Computed values

adsorbed Cr monomer on fully Cl-capped Si(111) (one Cl per topmost Si) | HSE06//r2SCAN+rVV10 (remark: the same calculation in r2SCAN+rVV10 missed its lab check on barriers; the adatom is metastable, as it's lower once it enters or rearranges the surface; the program warned about an electronic state) | adatom migration barrier for hopping in the most favourable direction: 0.089 eV
isolated Ni adatom on Cu(110) under 1.5% biaxial tensile strain | PBEsol (remark: not checked against measurements; the adatom is metastable, as it's lower once it enters or rearranges the surface) | adatom migration barrier for hopping in the most favourable direction: 0.358 eV | hopping diffusion barrier along the second easiest direction: 1.708 eV | barrier for replacement of a surface-layer atom by the adatom (exchange process): 0.387 eV